First-principles data

We ran rev-vdW-DF2 with HSE06 band edges on Zr on B's site in Al7BN8 (space group Cm) (an ordered alloy, with the pure elements as reservoirs) (remark: not converged with the cell's size; not checked against measurements) and found that its formation energy with Fermi level in mid gap is -1.81 eV and its most stable charge with Fermi level in mid gap is 1 e.